DFT (PBEsol) predicts that Ag4CuAuNb2Te8 [I-4m2] (remark: doubtful) has a conduction-band effective mass of 1.01 m_e. HSE06+D3 predicts that C$_3$I$_3$N$_3$ [R-3c, #167] has a conduction-band effective mass of 1.38 m_e.